| compound | symmetry | case | method | remark | result |
|---|---|---|---|---|---|
| CoNiSi4 | R-3m | - | r²SCAN | - | density of states within about 0.4 eV of the Fermi level 0.163 states/eV per atom |
| SnPbBr6 | R3 | two-dimensional crystal, number of layers: 1 | DFT-LDA | doubtful | ionization energy 6.8 eV |
| Ga2NP | P3m1 | - | GGA-PBE | - | lattice constant a 3.555 Å; lattice constant c 5.900 Å; density 4.744 g/cm³; mean distance to the nearest neighbour 2.090 Å; shortest distance between two atoms 1.978 Å |
| shandite Sn2Co3S2 | - | neutral Va_S, 28-atom cell, μi = μi(pure element) | GGA-PBEsol | - | defect formation energy 2.6 eV |
| Ga4SbP3 | P-43m | - | GGA-PBE | - | density 4.464 g/cm³; mean distance to the nearest neighbour 2.443 Å; lattice constant a 5.684 Å; mean distance from P to its 4 nearest neighbours 2.423 Å; mean distance from Sb to its 4 nearest neighbours 2.583 Å |
| (11-20) Sn5S2Se3 surface | R-3m | 4.2-Å-thick slab | GGA-PBE | - | ionization energy 4.9 eV |
| FeMnNaAs2 | Cmme | - | DFT-LDA | - | net moment 0.5 μB/atom |
| Pd2Ge | P31m | Si_Ge (site 1 of 2), 1 of 9 replaced | PET-MAD-S 1.6 (machine-learned potential) | - | substitution energy -0.4 eV |
| K5Cl3Br2 | C2/m | (100) surface, 6.6 Å film | GGA-PBE | - | ionization energy 5.3 eV |
| (110) Ge2Si3 surface | C2/m | 7.7 Å film with H-terminated surfaces | TPSS | doubtful: it includes the strain energy of another functional's geometry | surface energy relative to the bulk and H2 molecules 0.200 J/m² |
| HfMn3Fe3Si6 | P2 | - | PET-OMat-S (machine-learned potential) | not the ground state | bulk modulus 170 GPa |
| Ti3VC2N2 | R3m | - | GFN1-xTB (tight binding) | - | shear modulus (Hill average) 121.0 GPa; Young's modulus (Hill average) 311.9 GPa; elastic constant C11 425.7 GPa; elastic constant C12 189.5 GPa; elastic constant C13 151.1 GPa; elastic constant C33 384.9 GPa |